DFT results

We ran r2SCAN meta-GGA on v_O–Ba_Hf in monoclinic HfO₂ (space group P2₁/c, #14) (charge -2, on the O site with 3 Hf at 2.04 to 2.14 Å, atom: Ba with 8 O at 2.39 to 3.37 Å, part of the defect) (remark: the vacancy's electrons may be shared out unevenly) and found that its ground-state partial charge on barium from Bader analysis is 1.44 e.
We ran PBEsol + Landauer transport on S at the Σ3 (111) symmetric tilt boundary about [1-10] in bcc W (interstitial, 1.44 solute atoms per nm²) (remark: the same calculation in r2SCAN missed its lab check on pure metals' clean boundaries; may not be converged) and found that its solute-induced increase in specific grain boundary resistance is -0.24 fΩ m², its specific resistance (resistance × area) is 1.17 fΩ m², its average electron reflection coefficient is 52.0 % and its Landauer conductance per unit area is 0.4457 ×10¹⁵ S/m².
We ran PBEsol + Landauer transport on the Zn impurity in a Σ13 [-111](431) symmetric tilt boundary of BCC Mo (substituting for Mo, 3.95 solute atoms per nm²) (remark: the same calculation in r2SCAN missed its lab check on pure metals' clean boundaries; may not be converged) and found that its solute-induced increase in specific grain boundary resistance is 0.16 fΩ m², its specific resistance (resistance × area) is 0.930 fΩ m², its average electron reflection coefficient is 53.3 % and its Landauer conductance per unit area is 0.5726 ×10¹⁵ S/m².
When an O atom (bonded to 1 In and 2 Ga; 3.32 Å from the defect) at an O vacancy (charge 0; the missing O was bonded to 1 In and 2 Ga; nearest metals Ga at 1.6 Å, In at 1.7 Å, Ga at 1.9 Å, Ga at 3.0 Å and Ga at 3.4 Å) in amorphous In-Ga mixed oxide with a molar In-to-Ga ratio of 1:2 is calculated with HSE06 on r²SCAN geometries (remark: such values missed their lab check; a learned potential made the glass), the electric quadrupole coupling constant C_Q of the O-17 nucleus is 5.60 MHz.
We ran r²SCAN+rVV10 on the band of the Si-N stretch of NH2 bonded to Si (mixed with the motion of the slab's own bonds; 5 modes per cell) at the reacting site before the step Mo(CO)6 → Mo(CO)5* + CO on β-Si3N4(0001) with 6.0 NH2 and 6.0 NH per nm² (1.5 nm² cell) (remark: not checked against measurements) and found that its IR intensity per cell with the field normal to the surface is 110 km/mol.
We ran HSE06 hybrid DFT on Fe on Ti's site in rutile TiO2 (space group P42/mnm) (net spin 5 μB at charge -1 and 4 μB at charge -2) (remark: the carrier changes its orbital on the way; depends on the cell's size; the host also self-traps holes; such barriers missed their lab check, and real ones can be far lower) and found that its classical hole-capture energy barrier from the crossing of the configuration-coordinate curves, initial charge -2 is 0.99 eV and its Marcus-theory energy barrier to hole capture, initial charge -2 is 0.90 eV.
We ran r2SCAN meta-GGA on a Ga atom (bonded to 5 O; 3.78 Å from the defect) at an O vacancy with one H 2.2 Å away (charge -1; as H on metal; the missing O was bonded to 2 Ga and 1 Zn; the metals nearest to the vacant site are Ga at 1.6 Å, Ga at 1.7 Å, Zn at 2.4 Å, Ga at 3.0 Å and Ga at 3.1 Å) in amorphous Ga-Zn oxide (Ga:Zn = 5:1) (remark: such values missed their lab check; a learned potential made the glass; metals trap two of the electrons) and found that its ⁷¹Ga quadrupolar coupling constant C_Q is 16.6 MHz and its quadrupole asymmetry parameter η is 0.57.
When the reaction PH2C(CH3)3(g) → PHC(CH3)3* + H* (dissociative adsorption) at neighbouring atoms of two dimers in one row (bare Ge and bare Ge) on adsorbate-free Ge(001)-(2×1) (2.56 nm² cell) is calculated with r²SCAN+rVV10, the TS distance between the P and Ge atoms that become bonded is 2.34 angstrom, the TS distance between the H and Ge atoms that become bonded is 1.75 angstrom, the TS bond length of the P–H bond that is cleaved is 1.91 angstrom and the lower bound on the imaginary mode frequency at the first-order saddle point is 792 cm^-1.
When the etch step (*N)(*O)2Si(NH2) + HF(g) + HF(g) → (*O)2SiF(NH2) + *NH + HF(g) (HF breaking the Si-N back bond, with a second HF as the proton's relay) on amorphous Si₂N₂O with NH₂, OH and NH surface densities of 1.7, 3.4 and 3.4 nm⁻², respectively (at the Si that starts bonded to O at 1.63, O at 1.64, N at 1.71 and N at 1.72 Å, whose 1.72 Å bond breaks, 1.18 nm² cell) is calculated with r²SCAN+rVV10 (remark: its edge-sharing tetrahedra may be unusually reactive; one patch of a glass that a learned potential made; one site of one small amorphous model; the surface is metastable, as it has a lower form), the vacuum-aligned highest occupied level of the product slab, free of gaseous products is -5.44 eV, the vacuum-referenced energy of the slab's lowest unoccupied state after reaction and desorption of any volatile product is -1.08 eV and the Δμ_⊥ per cell (outward positive, post-step minus pre-step surface, any gas product gone) is 0.09 e Å.
We ran RPBE//r²SCAN+rVV10 on the reaction Al-O-H* + SiMe3(NMe2) → Al-O-SiMe3* + HNMe2 (next cycle's ligand exchange; following O-H* + AlMe3 → O-AlMe2* + CH4 and then O-AlMe2* + H2O → O-AlMe(OH)* + CH4 and then O-AlMe(OH)* + H2O → O-Al(OH)2* + CH4; the grafted Al is bonded to one O and one OH of the surface) on low-cristobalite SiO₂(101) carrying 4.9 single (Q³) SiOH groups per 100 Å² (1.63 nm² cell) (remark: not checked against measurements; includes a rearrangement of the surface; the starting surface has a lower form) and found that its reactant adsorption energy (negative if bound) is -0.15 eV.
We ran HSE06 hybrid DFT on the Pd_Al defect in GaAl₇N₈ (space group Cm, #8) (an ordered alloy, on the 2a site with 4 N neighbours at a mean 1.90 Å) (remark: less sure for a partly filled d or f shell; the host's gap may be too narrow) and found that its (2−/3−) level relative to the valence band maximum is 4.34 eV and its (2−/3−) level's depth below the conduction band minimum is 0.89 eV.
When a shorted capacitor of polar (Pca21) Hf0.5Zr0.5O2 (001) between N-ended TiN(111) electrodes (8 cation planes thick, ordered alloy, rock-salt TiN strained to fit the film, abrupt single-domain model, polarization counted from cubic fluorite, with 1/2 O removed for each outermost cation at its top interface, polarized away from the top interface, planes counted from the interface that the polarization points away from) is calculated with r²SCAN+rVV10 (remark: not checked against measurements), the electronic density of states D(E_F) in cation layer 1 is 0.016 per eV per cation, the electronic density of states D(E_F) in cation layer 2 is 0.00052 per eV per cation, the electronic density of states D(E_F) in cation layer 3 is 4e-05 per eV per cation, the electronic density of states D(E_F) in cation layer 4 is 3.5e-06 per eV per cation, the electronic density of states D(E_F) in cation layer 5 is 6.6e-06 per eV per cation and the electronic density of states D(E_F) in cation layer 6 is 7.5e-05 per eV per cation.
When Ta_Zr–N_O in m-ZrO₂ (charge -1, spin 1/2, on the O site with 4 Zr at a mean 2.21 Å, about C1 symmetry, nucleus: Ta with 6 O at 2.06 to 2.26 Å and 1 N at 2.11 Å, part of the defect and with the most spin) is calculated with DD-PBE0 on HSE06 geometries (remark: transition-metal guests' couplings missed their lab check; much of the isotropic part may be the PAW potential's error; the PAW potential made test molecules' isotropic parts too large; the orbital term is left out, and may be large; the isotropic part lacks core polarization), the Fermi contact term of the ¹⁸¹Ta hyperfine coupling is -431 MHz.
When an ordered monolayer of the sulfonic acid C6H6O3S (R-SO3H → RSO3* + ½ H2, R = phenyl) on uncoated NiAl(110) substrate (4.33 molecules per nm², 2 per cell) is calculated with rev-vdW-DF2, the mean number of surface anchoring bonds is 2.5 per molecule, the average length of the bonds between the molecule's oxygen and surface aluminum is 1.99 angstrom and the d(O_mol–Ni_surf) is 2.17 angstrom.
We ran PBEsol on HSE06 geometries on Sb_Sn–Al_Sn in rutile SnO₂ (space group P4₂/mnm, #136) (charge +1, spin 1/2, about C1 symmetry, nucleus: Sn with 6 O at 2.03 to 2.22 Å, 2.22 Å from the atom with the most spin, the higher in isotropic coupling's size of 2 such) and found that its local spin population from Voronoi analysis is -0.005 electrons.
When an H atom (of a hydroxyl; nearest O at 0.971 and 2.17 Å; its O has Zn at 2.05 Å (which has 4 O), Zn at 2.12 Å (4 O), In at 2.25 Å (6 O)) at interstitial H (charge +1; as a hydroxyl; nearest metals Zn at 2.4 Å, Zn at 2.5 Å, In at 2.7 Å, In at 2.7 Å and Zn at 3.0 Å) in amorphous In-Zn mixed oxide with a molar In-to-Zn ratio of 1:2 is calculated with HSE06 on r²SCAN geometries (remark: such values missed their lab check, which had only other elements; a learned potential made the glass), the C_Q(²H) is 0.288 MHz and the quadrupole asymmetry parameter η is 0.04.
When an O atom (bonded to Ga and As of the surface) of adsorbed atomic O on bare GaAs (110) substrate (coverage 0.74 per nm²) is calculated with r²SCAN ΔSCF on r²SCAN+rVV10 geometries (remark: not checked against measurements; a bond of the surface opens), the E_B(O 1s) − E_B(O 1s of O bonded to 2 H in gas-phase H₂O) is -5.11 eV, the ΔBE_initial(O 1s) vs. O bonded to 2 H in H₂O(g) is -0.09 eV and the final-state component ΔE_final of the O 1s shift from O bonded to 2 H in H₂O gas is -5.02 eV.
We ran LAK on r²SCAN+rVV10 geometries on 2H-MoS2 (P63/mmc) with N on 2.08% of the S sites (7.7×10²⁰ cm⁻³) (bulk layered crystal, periodic array of neutral dopants, at the undoped r2SCAN+rVV10 lattice, no spin-orbit coupling) (remark: the same calculation in HSE06 missed its lab check; the mass is rough, as the band is strongly mixed) and found that its m*_h,opt is 0.981 m₀ and its Drude plasma frequency is 1.04 eV.
When an H atom (neighbours In at 1.74 Å (which has 4 O); nearest O at 2.33 and 2.60 Å; H at 1.64 Å) at two interstitial H from a split H2 (charge 0; as one H on metal and a hydroxyl; the metals nearest to either H are In at 1.7 Å, In at 2.7 Å, In at 2.8 Å, In at 2.9 Å and In at 3.2 Å) in amorphous In₂O₃ is calculated with LAK on r²SCAN geometries (remark: such values missed their lab check, which had only other elements; a learned potential made the glass; includes a lasting rearrangement of the glass), the C_Q(²H) is 0.063 MHz and the quadrupole asymmetry parameter η is 0.12.
When adsorbed SiCl₄ on Si-terminated TaSi₂(10-12) carrying 6.5 pre-adsorbed Br per nm² (1.53 nm² cell) is calculated with rev-vdW-DF2, the length of the longest Cl-Si bond within the adsorbed species is 2.04 angstrom.
When H₂(ad) → 2 H(ad) on the MeCp-precovered Rh(211) surface, 2.2 MeCp per nm² (1.78 nm² cell) is calculated with harmonic transition-state theory on optB88-vdW//rev-vdW-DF2 (remark: the same calculation in rev-vdW-DF2 missed its lab check on clean surfaces' barriers; no saddle, as the path falls straight to the products), the base-10 logarithm of the per-site reverse rate constant in s⁻¹ at 300 °C and unit coverages is 8.0.
When an O atom (bonded to 3 Ga; 2.57 Å from the defect) at an O vacancy holding one H (charge -1; as H on metal; the missing O was bonded to 3 Ga; nearest metals Ga at 1.7 Å, Ga at 1.8 Å, Ga at 2.2 Å, In at 3.2 Å and Ga at 3.4 Å) in amorphous In-Ga mixed oxide with a molar In-to-Ga ratio of 1:5 is calculated with HSE06 on r²SCAN geometries (remark: such values missed their lab check; a learned potential made the glass; metals trap two of the electrons, and in HSE06 such forms are almost never as stable as charge +1), the electric quadrupole coupling constant C_Q of the O-17 nucleus is 6.72 MHz.
We ran r2SCAN meta-GGA on Y_Zr–N_O in HfZrO₄ (space group Pc, #7) (polar orthorhombic phase, Hf and Zr in alternate (001) planes, charge +1, at a 3-fold site of O, C1 symmetry, local vibrational mode: the only one, mainly a stretch of O-N) and found that its KE(defect N)/KE(mode) is 0.56 and its fraction of the mode's kinetic energy on one O atom 1.38 Å from the defect N atom is 0.43.
We ran r2SCAN meta-GGA on a Ge vacancy near the interface of GeO2 on Ge(001) (3.5 Å into the Ge from interface 1, at a site bonded to 4 Ge) (remark: one site in one model; a nearby site is lower; a lower state of another sort isn't counted; not converged with the cell's size; the same calculation in HSE06 missed its lab check) and found that its thermodynamic transition level ε(-1/-2) relative to the Ge valence band maximum is 0.06 eV.